Simulation summary

Task: estimate the r2SCAN+rVV10 result for a Ga<sub>3</sub>OCl<sub>5</sub>(10-2) slab (P-1, no. 2) (remark: perhaps lowered by a distortion).
Answer: surface energy γ 0.2 J m⁻²

Q: What does r2SCAN+rVV10 give for a MgSnAsP(103) slab (I2<sub>1</sub>2<sub>1</sub>2<sub>1</sub>, no. 24) (remark: may be polar)?
A: The surface energy γ is 0.9 J m⁻².